HSE06 predicts that Na8O6Pb (R-3, No. 148) has a theoretical smallest direct band-gap energy E_g,dir of 2.75 eV, a theoretical energy gap including spin-orbit interaction of 2.73 eV and a theoretical direct gap E_g,dir with spin-orbit coupling included of 2.74 eV. r²SCAN gives P5Tl (Pmc21, No. 26) a modulus of elasticity in shear of 14.3 GPa, an elastic modulus (E) of 35.8 GPa, a Poisson's ratio (μ) of 0.25, a calculated density of 4.18 g/cm3, a bulk modulus −V(∂P/∂V) of 19.3 GPa and a universal anisotropic index of 5.6. r2SCAN+U+rVV10 gives MoHC2O3Cl6 (P-1, No. 2) a local magnetic moment on Mo of 0.40 μ_B. r²SCAN gives Al3Au2Ba (C2/m, No. 12) an ε″ (interband, 0.5 eV) of 58, an ε″ (interband, 0.75 eV) of 50, an ε″ (interband, 1 eV) of 43, an ε″ (interband, 1.25 eV) of 34, an ε″ (interband, 1.5 eV) of 27 and an ε″ (interband, 2 eV) of 17. r²SCAN gives AsSc2Zn (Amm2, No. 38) an E_f of -0.90 eV atom⁻¹. r²SCAN predicts that AcSbO4 (P21/c) has a number of electrons in occupied 6d states per Ac atom of 1.0, an occupied Ac 6d band center relative to the valence band maximum of -2.24 eV, a number of electrons in occupied 5f states per Ac atom of 0.4, an occupied Ac 5f band center relative to the valence band maximum of -1.80 eV, a number of electrons in occupied 5s states per Sb atom of 0.7 and an occupied Sb 5s band center relative to the valence band maximum of -7.54 eV. r²SCAN predicts that CrMn4Ta5 (P4/mmm, No. 123) has a density of states at the Fermi energy of 0.32 per eV per atom. r²SCAN gives GaHf2Pt9 (P4/mmm, No. 123) a stiffness matrix element C11 of 337 GPa, a stiffness matrix element C12 of 199 GPa, a stiffness matrix element C13 of 197 GPa, a stiffness matrix element C33 of 333 GPa, a stiffness matrix element C44 of 116 GPa and a stiffness matrix element C66 of 122 GPa. r2SCAN+rVV10 gives Tl2CuI3 (Pnnm) a m_e* of 0.27 mₑ. r²SCAN gives the 119Sn Mössbauer spectrum of CSbSnY4 (Cmcm, No. 63) a δ_IS (Sn, rel. to CaSnO3 or SnO2) of 1.73 mm/s, a quadrupolar splitting for Sn of 0.56 mm/s, a Sn-site V_zz of -6.79 ×10²¹ V/m² and an EFG asymmetry parameter η at the Sn site of 0.03. r²SCAN predicts that Au4In3Si (Pmm2, No. 25) has a plasma energy of 6.28 eV, a v_F,rms of 10.1 ×10⁵ m/s, a ρ_0λ product of 13.1 ×10⁻¹⁶ Ω m², a lowest plasma frequency ω_p of 5.08 eV, a largest principal value of ω_p of 6.82 eV and a ρλ product along the best axis of 11.2 ×10⁻¹⁶ Ω m². r²SCAN predicts that MgO3Si (Pbcn, No. 60) has a Bader volume averaged over Mg sites of 4.8 Å3, a Bader volume averaged over Si sites of 2.8 Å3 and a Bader volume averaged over O sites of 15.4 Å3. r2SCAN+U predicts that MnO4SnZn (P4122, No. 91) has a d_NN(Zn–O) of 1.98 angstrom, a d_NN(Sn–O) of 2.04 angstrom and a d_NN(Mn–O) of 2.12 angstrom. r2SCAN+U gives AlCrIrO6 (P42nm) a cell volume per atom of 9.7 Å3/atom. r²SCAN predicts that La2Rh5Ge4 (Fmmm) has a number of electrons in occupied 4s states per Ge atom of 1.4, a centre of gravity of the occupied Ge 4s states with respect to the Fermi energy of -9.50 eV, a number of electrons in occupied 4p states per Ge atom of 2.7 and a centre of gravity of the occupied Ge 4p states with respect to the Fermi energy of -3.82 eV. r²SCAN gives CsUO3F (P21/m) a cell volume per atom of 19.1 Å3/atom.